DFT results

formula, theory, remark, result
Pt(111) on Ga-ended Ti2GaC(0001) (211 MAX structure), r2SCAN+rVV10, this method failed its lab check, contact angle 0 degrees
rock salt-structured TaN(001)/Y(0001) interface, r2SCAN+rVV10, this method failed its lab check, contact angle 0 degrees
LiAlO₂(100)/Bi(0001) interface, r2SCAN+rVV10, this method failed a lab check: a work of adhesion's change between two substrates, contact angle 99 degrees
LiAlO₂(100)/Rh(001) interface, r2SCAN+rVV10, this method failed a lab check: a work of adhesion's change between two substrates, contact angle 138 degrees
rock salt-structured TaN(001)/Cd(0001) interface, r2SCAN+rVV10, -, contact angle 0 degrees; spacing 2.72 Å
rock salt-structured TaN(001)/Ir(111) interface, r2SCAN+rVV10, this method failed its lab check, contact angle 57 degrees